First-principles data

DFT-r2SCAN predicts that a neutral oxygen vacancy defect (VO) (site 6 of 6) in monoclinic Ca4SmB3O10 (space group Cm) (36 atoms/cell) has a M_tot per cell of 10 μB and a largest atomic spin magnetic moment of 4.988 μB.
DFT (LDA) gives Pt substituting for Sc in zircon-type ScVO4 (space group I41/amd) (1 in 6) a M_tot per cell of 1 μB and a largest atomic spin magnetic moment of 0.558 μB.